Computed values

## CdCu3S4 [Amm2]
PBE results
remark: doubtful: it includes the strain energy of another functional's geometry
ΔHf: -0.19 eV per atom

## Mg5SnO6 [C2/m]
SevenNet-0 (machine-learned potential) results
G_VRH: 43.68 GPa
E_Hill: 118.3 GPa
Poisson's ratio νH in the Hill approximation: 0.354
vL (polycrystal): 6.713 km s⁻¹
polycrystalline transverse sound velocity: 3.194 km s⁻¹
Debye temperature derived from elastic moduli: 482.9 K

## Bi4AsO4Br [C2/m]
HSE06@PBE results
calculated Eg^dir: 0.820 eV

## ZrNb5N6 [R32], ε_biax = +3% in the (10-10) plane
r2SCAN results
remark: doubtful
elastic strain energy: 37.27 meV atom⁻¹